Simulation summary

At the HSE06 hybrid DFT level, a nearest-neighbor V_O–V_O pair in A-La2O3 (charge -2, spin 1, on the O site with 6 La at a mean 2.73 Å and the O site with 4 La at a mean 2.39 Å, about Cs symmetry, nucleus: La with 7 O at 2.35 to 2.80 Å, 5.36 Å from the atom with the most spin, mean of 2 alike) shows a spin-up minus spin-down electron count in the atom's Voronoi cell of 0.025 electrons, a p-projected spin magnetization within the atom's PAW sphere of 0.001 electrons, an atomic d spin population ρ_d (PAW sphere) of 0.009 electrons and an atomic f spin population ρ_f (PAW sphere) of 0.003 electrons.
At the HSE06 hybrid DFT level, Au on Si's site next to interstitial H in diamond cubic Si [Fd-3m] (charge -1, spin 1/2, about C1 symmetry, nucleus: Si with 3 Si at 2.32 to 2.34 Å, 1 H at 2.40 Å and 1 Au at 2.41 Å, 4.08 Å from the atom with the most spin) shows a spin-up minus spin-down electron count in the atom's Voronoi cell of 0.001 electrons, an integrated s spin density inside the atomic PAW sphere of -0.003 electrons, a p-projected spin magnetization within the atom's PAW sphere of -0.004 electrons and an atomic d spin population ρ_d (PAW sphere) of 0.004 electrons.
According to r2SCAN on HSE06 geometries, a nearest-neighbor N_O–H_i pair in sinoite (Si2N2O) (charge -1, spin 1/2, about Cs symmetry, nucleus: Si with 4 N at 1.70 to 1.82 Å, with the most spin, mean of 2 alike) (remark: this charge is never the stable one) has a spin-up minus spin-down electron count in the atom's Voronoi cell of 0.223 electrons.
At the r2SCAN on HSE06 geometries level, F on C's site next to a vacancy of Si in 4H-SiC [P63mc] (4H polytype, charge +2, spin 3/2, on the hexagonal site of Si and the quasi-cubic site of C, about Cs symmetry, nucleus: C with 4 Si at 1.87 to 1.90 Å, 2.91 Å from the atom with the most spin, mean of 2 alike) (remark: a state with opposed spins is lower; not HSE06's ground state) shows a spin-up minus spin-down electron count in the atom's Voronoi cell of 0.047 electrons.
At the HSE06 hybrid DFT level, a nearest-neighbor C_Si–V_Si pair in beta-Si3N4 [No. 176] (charge 0, spin 1, about C1 symmetry, nucleus: Si with 4 N at 1.72 to 1.74 Å, 1.72 Å from the atom with the most spin) (remark: the ground state is unsure) shows a spin-up minus spin-down electron count in the atom's Voronoi cell of 0.002 electrons, an integrated s spin density inside the atomic PAW sphere of -0.003 electrons, a p-projected spin magnetization within the atom's PAW sphere of -0.006 electrons and an atomic d spin population ρ_d (PAW sphere) of 0.008 electrons.
At the HSE06 hybrid DFT level, Co_Hf in baddeleyite-type HfO2 (charge +1, spin 1, about C1 symmetry, nucleus: Co with 6 O at 1.83 to 2.06 Å, part of the defect and with the most spin) (remark: a lower, rearranged state exists; the ground state is unsure) shows a spin-up minus spin-down electron count in the atom's Voronoi cell of 1.248 electrons, an integrated s spin density inside the atomic PAW sphere of 0.007 electrons, a p-projected spin magnetization within the atom's PAW sphere of 0.012 electrons and an atomic d spin population ρ_d (PAW sphere) of 1.215 electrons.
According to HSE06 hybrid DFT, a vacancy of Ge next to a vacancy of Si in zinc-blende SiGe [F-43m] (an ordered alloy, charge -2, spin 1, about Cs symmetry, nucleus: Ge with 3 Si at 2.41 to 2.44 Å, 3.41 Å from the atom with the most spin) has a spin-up minus spin-down electron count in the atom's Voronoi cell of 0.263 electrons, an integrated s spin density inside the atomic PAW sphere of 0.063 electrons, a p-projected spin magnetization within the atom's PAW sphere of 0.100 electrons and an atomic d spin population ρ_d (PAW sphere) of 0.002 electrons.
According to r2SCAN on HSE06 geometries, Mg_Al in AlN (charge 0, spin 1/2, about C3v symmetry, nucleus: N with 3 Al at 1.84 to 1.88 Å and 1 Mg at 1.99 Å, 3.33 Å from the atom with the most spin, mean of 3 alike) has a spin-up minus spin-down electron count in the atom's Voronoi cell of 0.046 electrons.
According to DD-PBE0 on HSE06 geometries, V_P in InP (charge 0, spin 1/2, about D2d symmetry, nucleus: P with 4 In at 2.56 Å, 6.54 Å from the atom with the most spin, mean of 8 alike) (remark: this charge is never the stable one; a mean over unlike nuclei or directions) has a spin-up minus spin-down electron count in the atom's Voronoi cell of 0.008 electrons.
At the DD-PBE0 on HSE06 geometries level, Ge on Si's site in α-quartz SiO2 [P3221] (charge -1, spin 1/2, about C1 symmetry, nucleus: Si with 4 O at 1.58 to 1.63 Å, 3.22 Å from the atom with the most spin) (remark: a lower, rearranged state exists) shows a spin-up minus spin-down electron count in the atom's Voronoi cell of 0.004 electrons.
According to r2SCAN on HSE06 geometries, Fe_Ti in anatase (TiO2) (charge -1, spin 5/2, about D2d symmetry, nucleus: Ti with 6 O at 1.87 to 1.99 Å, 3.75 Å from the atom with the most spin, mean of 4 alike) has a spin-up minus spin-down electron count in the atom's Voronoi cell of 0.029 electrons.
At the DD-PBE0 on HSE06 geometries level, a nearest-neighbor W_In–V_Ga pair in InGaZnO4 [No. 10] (Ga and Zn ordered in rows, charge +2, spin 1, on the In site with 6 O at a mean 2.19 Å, about C1 symmetry, nucleus: Zn with 4 O at 1.92 to 2.00 Å, 4.09 Å from the atom with the most spin) shows a spin-up minus spin-down electron count in the atom's Voronoi cell of 0.017 electrons.